Computed values

When a neutral Se-on-In antisite in Ta2InSe2S2 in Cm (35-atom cell) is calculated with r2SCAN, the density of states within about 0.4 eV of the Fermi level is 0.419 states/eV per atom. We ran SOGGA on a tin atom occupying a phosphorus lattice site (8-fold site) in monoclinic tungsten diphosphide (1 in 24) and found that its density of states within about 0.4 eV of the Fermi level is 0.336 states/eV per atom. We ran PBEsol on Ba3InO in R-3m and found that its density of states within about 0.4 eV of the Fermi level is 0.775 states/eV per atom. We ran HSE06 on B substituting for C in ScMnFe2C in P4/mmm (1 in 8) and found that its density of states within about 0.4 eV of the Fermi level is 0.337 states/eV per atom, its spin polarisation near the Fermi level is -31.39 %, its net spin moment of the cell is 37.35 μB and its largest spin moment on one atom is 3.645 μB. When a scandium atom occupying a nickel lattice site in Ni2In3 in P-3m1, #164 (8.33% Sc) is calculated with HISS, the density of states within about 0.4 eV of the Fermi level is 0.239 states/eV per atom. When a neutral Sc interstitial in ScPd5S in P4/mmm (28-atom cell) is calculated with HSE06, the density of states within about 0.4 eV of the Fermi level is 0.260 states/eV per atom. When a neutral chlorine-on-zirconium antisite in a sheet of zirconium monochloride (36-atom cell) is calculated with HSE06, the density of states within about 0.4 eV of the Fermi level is 0.325 states/eV per atom. When PbGe3 in P-4m2 is calculated with LAK, the density of states within about 0.4 eV of the Fermi level is 0.066 states/eV per atom. We ran r2SCAN+SOC on TaNbPd10Ag4 in Cmmm, #65 and found that its density of states within about 0.4 eV of the Fermi level is 0.424 states/eV per atom. We ran MS1 on Ag3SnSe4 in Fmm2, #42 and found that its density of states within about 0.4 eV of the Fermi level is 0.521 states/eV per atom. We ran r2SCAN on a tungsten atom occupying a palladium lattice site in pyrite-type palladium diselenide (1 in 8) and found that its density of states within about 0.4 eV of the Fermi level is 0.559 states/eV per atom. When HfPdTe4 in P-3m1, #164 is calculated with HSE06 (remark: doubtful), the density of states within about 0.4 eV of the Fermi level is 0.238 states/eV per atom. We ran LDA on Pt4SeS3 in Pm-3m, #221 and found that its density of states within about 0.4 eV of the Fermi level is 0.498 states/eV per atom. We ran HSE06 on Ti3WGeSi7 in P2, #3 and found that its density of states within about 0.4 eV of the Fermi level is 0.229 states/eV per atom. When zinc selenide in Fm-3m, #225 is calculated with PBEsol, the density of states within about 0.4 eV of the Fermi level is 0.377 states/eV per atom, the shear modulus (Hill average) is 38.66 GPa, the Young's modulus (Hill average) is 100.3 GPa, the elastic constant C11 is 137.6 GPa, the elastic constant C12 is 54.73 GPa and the elastic constant C44 is 36.92 GPa. As measured, ZnSe (F-43m) has a shear modulus of 29.1 GPa and a Young's modulus of 70 GPa (CVD material). When Mg4PtSn in R-3m is calculated with rev-vdW-DF2, the density of states within about 0.4 eV of the Fermi level is 0.387 states/eV per atom.